We ran GGA-PBEsol on niobium substituting for iron (Nb_Fe) in CsCl-type iron monoaluminide (1 out of 16) and found that its density of states within about 0.4 eV of the Fermi level is 1.143 states/eV per atom, its spin polarisation near the Fermi level is -40.02 %, its net spin moment of the cell is 6.16 μB and its largest spin moment on one atom is 0.561 μB.
When FePd6In in P4/mmm is calculated with WC, the density of states within about 0.4 eV of the Fermi level is 0.754 states/eV per atom, the spin polarisation near the Fermi level is -13.22 % and the largest spin moment on one atom is 3.253 μB.
When a neutral nitrogen monovacancy (V_N) (next to 4 Mo and 2 Ti) in Ti2Mo2N3 in I4/mmm (35-atom simulation cell) is calculated with GGA-PBEsol, the density of states within about 0.4 eV of the Fermi level is 0.468 states/eV per atom.
We ran r2SCAN meta-GGA on Ca2Pt3AlGe4 in P-4m2 and found that its density of states within about 0.4 eV of the Fermi level is 0.385 states/eV per atom.
When Cu2InMnSe4 in I-42m is calculated with GGA-PBEsol, the density of states within about 0.4 eV of the Fermi level is 0.322 states/eV per atom, the spin polarisation near the Fermi level is 75.47 % and the largest spin moment on one atom is 3.793 μB.
When nickel substituting for platinum (Ni_Pt) in CaLaPt4 in F-43m (1 out of 16) is calculated with OFR2, the density of states within about 0.4 eV of the Fermi level is 0.600 states/eV per atom.
When a neutral ruthenium monovacancy (V_Ru) in WRu2Al in Fm-3m (32-atom simulation cell) is calculated with r2SCAN+SOC, the density of states within about 0.4 eV of the Fermi level is 0.837 states/eV per atom.
We ran SOGGA on a neutral ruthenium-on-gallium antisite defect (Ru_Ga) in VRu2Ga in Fm-3m (32-atom simulation cell) and found that its density of states within about 0.4 eV of the Fermi level is 0.434 states/eV per atom.